Calculated properties

## GaAs (gallium arsenide) (F-43m, cubic), substitutional Sn on the As sublattice at an anti-phase boundary on (110), after in-plane rigid-body translation from the ideal structure, charge state -1, relative to the same site in the bulk
PBEsol on rescaled r2SCAN geometries (VASP) results
remark: not checked against measurements; the reference site may not be converged
E<sub>site</sub> at d = 1.1 Å from the fault center (neighbors: 1 As, 3 Ga): -0.458 eV
E<sub>site</sub> at d = 3.0 Å from the fault center (next to 4 Ga): 0.075 eV

## gas-phase reaction YCp2Br → YCp2 + Br
PBE0-D3(BJ) results
Y-Br internuclear distance to the outgoing ligand in the undissociated reactant: 2.660 angstrom
Wiberg-Mayer bond order to the leaving group (total): 0.85
relaxed force constant of the bond that breaks: 129 N/m
QTAIM charge of the leaving ligand in the reactant: -0.75 e
unrelaxed electronic dissociation energy: 488 kJ/mol